Simulation summary

r2SCAN meta-GGA gives orthorhombic La2NiSi2 (space group Cmcm, #63) a magnetic moment of 0.00 μB/atom.

In the lab, Co(SCN)2 (C2/m) shows a density of 1.955 g/cm³. r2SCAN+rVV10 predicts that monoclinic cobalt thiocyanate (space group C2/m, #12) has a density of 2.77 g/cm³, an energy above competing phases of 360 meV/atom and a cohesive energy of 5.03 eV/atom.

r2SCAN+rVV10 predicts that tetragonal LiHg2InS4 (101) (space group I-4, #82) (remark: may be polar) has a surface energy of 0.57 J/m2.

r2SCAN meta-GGA gives NaBiO3 (space group R3c) (element: O) an energy of a vacancy of O in a face of -1.28 eV.

In experiments on CuB2O4 (I-42d), the density is 3.859 g/cm³ (298 K). r2SCAN meta-GGA gives CuB2O4 (space group P21/c) a density of 3.84 g/cm³, an energy above competing phases of 92 meV/atom and a cohesive energy of 5.95 eV/atom.

DFT-LDA predicts that LiRh3Ga2 (space group P-3m1) (compare: mixture) has a volume in LDA of 12.53 Å³ per atom and a formation energy in LDA of -0.669 eV per atom.

r2SCAN meta-GGA predicts that Sc5Ru4Ga (space group Cmmm) has a shear modulus of 64 GPa and a Young's modulus of 167 GPa.

r2SCAN meta-GGA gives monoclinic V3Ni9Cu3Zn (space group P2_1/m, #11) a bulk modulus of 212 GPa.

Experiment gives Mg3As2 (D5_3, Ia-3) a density of 3.165 g/cm³. r2SCAN+rVV10 predicts that β-magnesium arsenide (space group P-3m1, #164) has a density of 3.52 g/cm³, an energy above competing phases of 20 meV/atom and a cohesive energy of 3.07 eV/atom.

r2SCAN meta-GGA predicts that trigonal Sc8Co12ZnSi3 (space group P-3m1, #164) has a bulk modulus of 134 GPa.

r2SCAN meta-GGA gives orthorhombic Nb2Mo3O14 (space group Pmn2_1, #31) a volume of 14.2 Å³/atom.

G0W0@r2SCAN (with r2SCAN's spin-orbit coupling added) predicts that orthorhombic InClF2 (space group C222_1, #20) has a computed least direct gap by G0W0 with spin-orbit coupling of 5.80 eV and a computed excess of the least direct gap over the band gap by G0W0 with spin-orbit coupling of 0.09 eV.

r2SCAN meta-GGA predicts that Pd2Cu12AgAu9 (space group P4mm) has a computed band gap of 0.00 eV.

r2SCAN meta-GGA predicts that hexagonal W2B3 (space group P6_3/mmc, #194) has a bulk modulus of 311 GPa.

r2SCAN meta-GGA gives hexagonal InGaS3 (space group P6_1, #169) a magnetic moment of 0.00 μB/atom.

DFT (PBEsol) gives Hf3GeSi5 (space group Cmcm) a volume of 16.1 Å³/atom.

Experiment gives ZnSnAs2 (I-42d) a Young's modulus of 97.7 GPa. r2SCAN meta-GGA predicts that chalcopyrite zinc tin arsenide has a shear modulus of 36 GPa and a Young's modulus of 90 GPa.

r2SCAN meta-GGA gives tetragonal Zn2Mn2GaRhO8 (space group P4_32_12, #96) a density of 6.02 g/cm³, an energy above competing phases of 29 meV/atom and a cohesive energy of 4.65 eV/atom.

r2SCAN meta-GGA predicts that monoclinic Ca10As2S7 (105) (space group C2/m, #12) has a surface energy of 0.66 J/m2.

HSE06, as a correction to r2SCAN+rVV10 gives triclinic Cs4NbAsS3 (01-1) (space group P1, #1) an ionisation energy by HSE06 of 3.15 eV and an electron affinity by HSE06 at the most stable face of 0.64 eV.

r2SCAN+U gives trigonal Li2Zn11Ni9Al2O24 (space group P-3m1, #164) a volume of 9.3 Å³/atom.

RPBE gives Sc3ZrP4 (space group Cmmm) (slab: large) an adsorption energy of O by RPBE of 0.41 eV.

r2SCAN meta-GGA predicts that tetragonal Y3As2O (space group P4/nmm, #129) has a density of 5.52 g/cm³, an energy above competing phases of 100 meV/atom, a cohesive energy of 5.68 eV/atom and a states at Fermi level of 0.22 per eV per atom.

r2SCAN meta-GGA predicts that orthorhombic HfZnSi (102) (space group Pnma, #62) has a surface energy of 1.65 J/m2.